With HSE, we obtain for Nb on Ga's site in wurtzite GaN [P63mc] (charge +1, 1 unpaired electron) (remark: from a small supercell, whose images affect the defect strongly) a Nb self-force constant along the softest principal axis of 16.2 eV/Å², a Nb self-force constant in the principal direction of intermediate stiffness of 18.2 eV/Å² and a Nb self-force constant along the stiffest principal axis of 33.1 eV/Å².